Calculated properties

Crystal & System & Theory & Remark & Result \\
\hline
a parallel bilayer of InSe in AbbA BccB stacking & sites lettered from the bottom, anions in capitals & r²SCAN+rVV10 & not checked against measurements & electrostatic potential step (vacuum above minus below) -1.1 mV; mean electrostatic potential at the upper layer's atoms minus the lower's -1.7 mV; electron transfer from the lower layer to the upper 0.32 ×10¹² cm⁻² \\
bilayer van der Waals heterostructure of PtSe2 on HfS2 in the antiparallel AbC AcB configuration & stacking written from the bottom layer up, anion sites capitalized, lattice mismatch fully accommodated by strain & rev-vdW-DF2 & not checked against measurements & electrostatic potential step (vacuum above minus below) -25.3 mV; interlayer shear mode of rigid layers 14.4 cm-1; interlayer breathing mode of rigid layers 29.0 cm-1 \\
a 3-layer stack of H-MoTe2 in AbA BcB AbA stacking & sites lettered from the bottom, anions in capitals & HSE06-D3(BJ) on r²SCAN+rVV10 geometries & not checked against measurements & electrostatic potential step (vacuum above minus below) 0.0 mV; out-of-plane 2D polarization (positive upward) 0.000 pC/m \\
bilayer of H-MoSTe (S-Mo-Te from the bottom) on MoSe2 in AbA BcB stacking & stacking written from the bottom layer up, anion sites capitalized, lattice mismatch fully accommodated by strain & optB86b-vdW & not checked against measurements & electrostatic potential step (vacuum above minus below) 1289.8 mV; interlayer shear mode of rigid layers 19.3 cm-1; interlayer breathing mode of rigid layers 30.6 cm-1 \\
a stack of MoSe2, MoSe2 and WSe2 (bottom to top) in AbA BaB CbC stacking & sites lettered from the bottom, anions in capitals, strained to a common lattice & HSE06-D3(BJ) on r²SCAN+rVV10 geometries & not checked against measurements & electrostatic potential step (vacuum above minus below) 74.2 mV; out-of-plane 2D polarization (positive upward) 0.657 pC/m \\
an antiparallel bilayer of H-WTe2 on H-MoTe2 in AbA BaB stacking & sites lettered from the bottom, anions in capitals, strained to a common lattice & HSE06-D3(BJ) on r²SCAN+rVV10 geometries & not checked against measurements & electrostatic potential step (vacuum above minus below) 29.6 mV \\
5-layer stack of WS2 in AbA CaC BcB AbA BaB stacking & stacking listed bottom to top, anions in uppercase & HSE06-D3(BJ) on r²SCAN+rVV10 geometries & not checked against measurements & electrostatic potential step (vacuum above minus below) 147.9 mV; out-of-plane 2D polarization (positive upward) 1.310 pC/m \\
1L PtSe2 on 1L ZrS2 in parallel orientation with AbC BcA registry & stacking written from the bottom layer up, anion sites capitalized, lattice mismatch fully accommodated by strain & optB86b-vdW & not checked against measurements & electrostatic potential step (vacuum above minus below) 95.5 mV; interlayer shear mode of rigid layers 13.6 cm-1; interlayer breathing mode of rigid layers 32.4 cm-1 \\
antiparallel bilayer of CdI2-type PbCl2 on InSe in AbbA BaC stacking & stacking written from the bottom layer up, anion sites capitalized, lattice mismatch fully accommodated by strain & HSE06-D3(BJ) on r²SCAN+rVV10 geometries & not checked against measurements & electrostatic potential step (vacuum above minus below) 43.3 mV \\
a 4-layer stack of WSe2 in AbA CaC AbA BcB stacking & sites lettered from the bottom, anions in capitals & HSE06-D3(BJ) on r²SCAN+rVV10 geometries & not checked against measurements & electrostatic potential step (vacuum above minus below) -45.3 mV; out-of-plane 2D polarization (positive upward) -0.401 pC/m \\
a 3-layer stack of MoSe2 in AbA CaC AcA stacking & sites lettered from the bottom, anions in capitals & HSE06-D3(BJ) on r²SCAN+rVV10 geometries & not checked against measurements & electrostatic potential step (vacuum above minus below) 47.4 mV; out-of-plane 2D polarization (positive upward) 0.420 pC/m \\
a parallel bilayer of CdI2-type CaCl2 on InSe in AbbA BcA stacking & sites lettered from the bottom, anions in capitals, strained to a common lattice & rev-vdW-DF2 & not checked against measurements & electrostatic potential step (vacuum above minus below) 123.5 mV; interlayer shear mode of rigid layers 16.3 cm-1; interlayer breathing mode of rigid layers 31.9 cm-1 \\
a bilayer of PtSSe (S-Pt-Se from the bottom) on H-MoTe2 midway between AbA BaC and AbA CbA stacking & sites lettered from the bottom, anions in capitals, strained to a common lattice & rev-vdW-DF2 & not checked against measurements & electrostatic potential step (vacuum above minus below) 320.7 mV \\
parallel bilayer of boron phosphide on MoS2 in AbA Ca stacking & stacking written from the bottom layer up, anion sites capitalized, lattice mismatch fully accommodated by strain & HSE06-D3(BJ) on r²SCAN+rVV10 geometries & not checked against measurements & electrostatic potential step (vacuum above minus below) 144.3 mV \\
parallel bilayer of PtS2 on H-MoTe2 in AbA BcA stacking & stacking written from the bottom layer up, anion sites capitalized, lattice mismatch fully accommodated by strain & rev-vdW-DF2 in Quantum ESPRESSO on VASP's geometries & not checked against measurements & electrostatic potential step (vacuum above minus below) -470.4 mV \\
two-layer vdW heterostructure stacked AbA BcB with WSe2 beneath MoSSe (S-Mo-Se from the bottom) & stacking written from the bottom layer up, anion sites capitalized, lattice mismatch fully accommodated by strain & rev-vdW-DF2 & not checked against measurements & electrostatic potential step (vacuum above minus below) 523.0 mV; interlayer shear mode of rigid layers 19.2 cm-1; interlayer breathing mode of rigid layers 30.3 cm-1 \\